Calculated properties

rocksalt TaC in No. 225, Y substituting for Ta (YTa)
functional: DFT-r2SCAN
remark: not checked against measurements
trace of the relaxation volume tensor: 6.8 Å3
formation energy sensitivity to equibiaxial tensile strain in the (001) plane, ∂E_form/∂ε: -235 meV/%
strain coefficient of the formation energy for uniaxial stress along [100], tension positive: -100 meV/%

hexagonal GaN, interstitial Cr atom (Cr(i)), in the lowest form on its migration path
functional: DFT-HSE06
remark: not checked against measurements
relaxation volume for q = +3, E_F at the VBM: 12.0 Å3
relaxation volume in charge state +3 with the Fermi level at the conduction band minimum: 30.3 Å3